DFT results

Formula & Symmetry & System & Theory & Remark & Result \\
\hline
SiH$_2$ on the fully Si–H terminated Si(111) surface & - & coverage 0.87 per nm², reacted: SiH3 (with H from the surface, on Si) & HSE06-D3//r2SCAN+rVV10 & not checked against measurements & reactive adsorption energy relative to the gas-phase molecule (negative = exothermic) -3.06 eV \\
Ru2Si & Pnma & 0.2 at.% excess Si & RPBE + transition-state theory with r2SCAN vibrations & the same calculation in r2SCAN missed its lab check on diffusion in compounds; a lower path may exist & activation energy for net-transport (non-tracer) diffusion of whole formula units along the b axis at 300 °C 2.40 eV; log10[D$_f$.u. (cm² s⁻¹)] for net mass transport, not tracer diffusion, at 100 °C, ∥ b -35.3; log10[D$_f$.u. (cm² s⁻¹)] for net mass transport, not tracer diffusion, at 300 °C, ∥ b -23.8; log10[D$_f$.u. (cm² s⁻¹)] for net mass transport, not tracer diffusion, at 400 °C, ∥ b -20.8 \\
gas-phase dissociative ionization e⁻ + GaH(NMe3) → Ga(NMe3)⁺ + H + 2 e⁻ & - & - & PBE0-D3(BJ)//ωB97X-D3(BJ) & not checked against measurements & thermodynamic threshold (T = 0 K) 7.50 eV \\
tetragonal BaTiO$_3$(001) thin film (space group P4mm) with platinum (001) top and bottom electrodes shorted together & - & 13 cation planes thick, ending in BaO, fcc Pt strained to fit the film, abrupt single-domain model & r2SCAN+rVV10 & not checked against measurements & out-of-plane zero-field polarization of the structure at the film center 39.1 μC cm⁻²; D-field in the middle of the film 40.0 μC cm⁻²; perpendicular strain ε$_⊥$ at the centre of the film, measured from bulk with the same in-plane lattice 0.5 %; mean cation–anion relative polar displacement along the plane normal in the bulk 0.14 angstrom \\